We ran optB86b-vdW on Ti2WAl (space group P4/mmm) and found that its mean density of states in a window of roughly ±0.4 eV centred on EF is 0.680 states/eV per atom.
When LaMnAl₃ (space group R-3m, #166) is calculated with AM05, the mean density of states in a window of roughly ±0.4 eV centred on EF is 0.384 states/eV per atom.